Ag3Cu3Sn2 in Pm, -1% uniaxial strain along [001] / DFT-PBE / atomic volume 17.0 Å³/atom
CrMoO6 in P2_1/m / rVV10 / atomic volume 12.5 Å³/atom
B1 LuS, -1% biaxial strain in the (110) plane / DFT-PBEsol / D_calc 9.295 g/cc / average nearest-neighbor distance 2.627 Å / min. S–1NN distance 2.627 Å / distance from sulfur to the furthest atom in its first coordination sphere 2.653 Å / εzz (z normal to the (110) plane) 0.963 %
Y2InGaO6 in R3 / DFT-r2SCAN (remark: doubtful) / direction-averaged hole mass mh (harmonic mean) 2.671 mₑ
MnSnNP in P3m1 / MACE-MPA-0 (machine-learned potential) / formation enthalpy 0.00 eV/atom
MgTiO3 in R-3, on the lattice of MgSnO3 / GW (G0W0@PBEsol) / calculated electronic band gap 5.46 eV; vs measured: unstrained MgTiO3 (geikielite, R-3): band gap 3.7 eV
Pt3Cd3Ga2 in Pmm2 / DFT-PBEsol / formation enthalpy -0.20 eV/atom
CdAlGaS4 in I-4, -2% biaxial strain in the (110) plane / DFT-PBE / electron band mass 0.25 mₑ